Computed values

Crystal, Symmetry, Case, Theory, Surface energy γ [J/m^2]
GaN (gallium nitride), #223, (221) surface, r²SCAN, 1.33